First-principles data

Fe3Cd2B(110) surface (P4132, No. 213) was studied in r2SCAN, where its γ_surf equals 1.00 J/m^2. Within r2SCAN, dimolybdenum nitride(001) surface (Cmcm, No. 63) is found to have a γ_surf of 2.64 J/m^2. The (12-32) surface plane of Ca8Ga12O25(O2) (R3m, No. 160) was studied in r2SCAN, where its γ_surf equals 1.14 J/m^2. Li3IrPd4Cd4In4(111) surface (Fm-3m, No. 225) was studied in r2SCAN+rVV10, where its γ_surf equals 1.20 J/m^2. Within r2SCAN, the (100) surface of BaSi2O5 (P21/c) is found to have a γ_surf of 0.83 J/m^2. Within r2SCAN, CaTaO3(101) surface (Pnma, No. 62) (remark: perhaps lowered by a distortion) is found to have a γ_surf of 1.07 J/m^2. The (100) surface of Li2BaGeTe4 (I-42m) was studied in r2SCAN+rVV10, where its γ_surf equals 0.44 J/m^2. Within r2SCAN, the (100) surface of MgZnSnO4 (I-42d) is found to have a γ_surf of 1.36 J/m^2. Within r2SCAN, PtIrO4(110) surface (Cmmm, No. 65) is found to have a γ_surf of 1.64 J/m^2. Within r2SCAN, La4Si4O13(10-4) surface (P-1, No. 2) is found to have a γ_surf of 1.02 J/m^2. Within r2SCAN+rVV10, Mg2HgSe2(21-30) surface (P3c1, No. 158) (remark: perhaps lowered by a distortion) is found to have a γ_surf of 0.41 J/m^2. Within r2SCAN+rVV10, the (110) surface of NiRhAl2 (Fm-3m) (no spin) is found to have a γ_surf of 1.91 J/m^2. Within r2SCAN+U+rVV10, nickel nitrate(010) surface (P21/c, No. 14) is found to have a γ_surf of 0.39 J/m^2. Within r2SCAN, Zr3Pt4(01-12) surface (R-3, No. 148) is found to have a γ_surf of 1.81 J/m^2. Zr3SiC(010) surface (Cmcm, No. 63) was studied in r2SCAN, where its γ_surf equals 1.97 J/m^2. Ba4ThHf3O12(001) surface (P4/mnc, No. 128) was studied in r2SCAN, where its γ_surf equals 1.03 J/m^2. Co9GeSi2(001) surface (Pmmn, No. 59) was studied in r2SCAN, where its γ_surf equals 1.60 J/m^2. Ni3Cu6Ag2Au2Al6(001) surface (I4/mmm, No. 139) (no spin) was studied in r2SCAN, where its γ_surf equals 1.02 J/m^2. Within r2SCAN+rVV10, the (10-11) surface of Tl4AlBr3Cl4 (P63) is found to have a γ_surf of 0.20 J/m^2. Y2BeB2O7(101) surface (P-421m, No. 113) was studied in r2SCAN, where its γ_surf equals 1.27 J/m^2. Within r2SCAN, the (100) surface of Cu5Sb4Te5 (Imm2) is found to have a γ_surf of 0.35 J/m^2. PrPdGa2(010) surface (Cmcm, No. 63) was studied in r2SCAN, where its γ_surf equals 1.00 J/m^2. Within r2SCAN, Cd16Zn16OTe31(100) surface (Cmm2, No. 35) is found to have a γ_surf of 0.26 J/m^2. Within r2SCAN, the (001) surface of BiNb11Te16 (Pm) is found to have a γ_surf of 0.21 J/m^2.